## Pt₂PdSb₂ (R3̄m, rhombohedral), under uniaxial strain of +1% in the [11̄00] direction
r2SCAN results
density of states within about 0.2 eV of the Fermi level: 0.356 states/eV per atom
energy relative to the unstrained cell: 0.413 meV/atom
uniaxial stress, positive in tension: 0.653 GPa

## PtIrSi (F-43m)
MS-PBEl results
density of states within about 0.2 eV of the Fermi level: 0.286 states/eV per atom
mean Fermi velocity: 10.83 10⁵ m/s

## ThCr2Si2-type Ni₂LaAs₂, +1.5% (001) biaxial strain, out-of-plane dimension fixed
r2SCAN results
density of states within about 0.2 eV of the Fermi level: 0.512 states/eV per atom
energy relative to the unstrained cell: 6.171 meV/atom
mean in-plane stress, positive in tension: 3.577 GPa

## CuSr₂ (I4/mcm, tetragonal), lattice parameters set to Sr₂Au values
LDA results
density of states within about 0.2 eV of the Fermi level: 0.864 states/eV per atom